monoclinic Ag3In3Se5Te (Cm) | optB88-vdW | density of electronic states g(E) within roughly 0.4 eV on either side of the Fermi level: 0.362 states/eV per atom
orthorhombic AlGaNb2Zr2 (Cmcm) | DFT (r2SCAN) | density of electronic states g(E) within roughly 0.4 eV on either side of the Fermi level: 0.762 states/eV per atom | highest Gamma-point phonon wavenumber of the calculated cell: 336.5 cm-1